Computed values

* bcc Ta Σ5 (310)[001] symmetrical tilt grain boundary with Cu impurity, energetically preferred site, 1.04 nm² of boundary area per solute atom: r2SCAN nearest Ta neighbour distance from the Cu solute 2.59 Å, Cu solute charge from Bader analysis -0.93 e, Voronoi volume of the Cu solute 16.7 Å³